With r²SCAN+rVV10, we obtain for cubic scandium zirconium nitride ScZr₆N₈ (space group Fm3̄m, No. 225) a r2SCAN+rVV10 work of adhesion to MgO(001) of 1.13 J/m².